alpha-quartz silicon(IV) oxide, H at an interstitial site (H_{i}), net spin 0 μB at charge +1 and 1 μB at charge 0
functional: DD-r2SCAN
remark: one charge is never the lowest (negative U); one vibration describes it poorly; from an extrapolated curve; such values missed their lab check
mean number of phonons emitted (Huang–Rhys factor) on relaxing in charge state 0 from the charge +1 geometry: 120

gas-phase reaction TaF4(OiPr) → TaHF4 + Me2CO
functional: ωB97M-V
magnitude of the imaginary frequency at the transition state: 144 cm^-1
breaking C-H bond length in the transition state: 2.031 Å
breaking Ta-O bond length in the transition state: 2.148 Å
d_TS(Ta-H), forming bond: 1.820 Å